Simulation summary

## NbWC2 (Pmmm), at 3 GPa
LDA results
DOS near EF (about ±0.2 eV): 0.493 states/eV per atom
⟨vF⟩: 5.728 10⁵ m/s

## Zn3W (Pm-3m, No. 221)
PBEsol results
DOS near EF (about ±0.2 eV): 0.230 states/eV per atom
⟨vF⟩: 5.856 10⁵ m/s
Hill-averaged shear modulus GH: 87.49 GPa
Young's modulus E in the Hill approximation: 223.8 GPa
elastic stiffness constant C11: 251.2 GPa
elastic stiffness constant C12: 128.0 GPa